Calculated properties

- Hf2WC3 [I4/mmm]: optB86b-vdW calculated band gap 0.0 eV
- PbTi2SnS6 [P4/mmm]: GGA-PBEsol calculated band gap 0.0 eV